Computed values

Within PBEsol, an orthorhombic IrPdSi2(100) slab [Pmn2_1] (7.0 Å film) is found to have a surface formation energy of 2.09 J m⁻². a tetragonal ordered Ta0.5Nb0.5Se4(100) slab [P422] (6.0 Å film) was studied in LDA (remark: doubtful: it includes the strain energy of another functional's geometry), where its surface formation energy equals 0.27 J m⁻². The (11-20) surface of hcp Al [P63/mmc] (11.4 Å film) was studied in PBE (remark: doubtful: it includes the strain energy of another functional's geometry), where its surface formation energy equals 1.04 J m⁻². As measured, Al (Fm-3m) has a mean surface energy of 0.98 J/m² (solid-vapor surface). Within PBEsol, a trigonal PtCu2(11-20) slab [P-3m1] (6.7 Å film) (remark: doubtful: it includes the strain energy of another functional's geometry) is found to have a surface formation energy of 2.22 J m⁻². a monoclinic ordered MnSi0.5Ge0.5(100) slab [P2_1] (9.2 Å film) was studied in PBE, where its surface formation energy equals 1.48 J m⁻². Within SCAN, an orthorhombic In2GaPSb2(010) slab [Imm2] (20.0 Å film) (remark: doubtful: it includes the strain energy of another functional's geometry) is found to have a surface formation energy of 0.49 J m⁻². a tetragonal Zr2Ag(001) slab [I4/mmm] (17.9 Å film) was studied in PBEsol, where its surface formation energy equals 2.45 J m⁻². Within PBEsol, the (100) surface of VNbO4 [I-4m2] (7.7 Å film) is found to have a surface formation energy of 0.77 J m⁻². an orthorhombic lithium superoxide(001) slab (3.9 Å film) was studied in PBE, where its surface formation energy equals 0.29 J m⁻². Within r2SCAN, a monoclinic Ta6Mo(001) slab [C2/m] (7.2 Å film) (remark: doubtful: it includes the strain energy of another functional's geometry) is found to have a surface formation energy of 3.00 J m⁻². Within PET-OMat-S (machine-learned potential), a tetragonal zinc tin antimonide(110) slab [I-42d] (4.4 Å film) is found to have a surface formation energy of 0.38 J m⁻². an antifluorite lithium selenide(111) slab (13.7 Å film) was studied in PBE+D3, where its surface formation energy equals 0.52 J m⁻².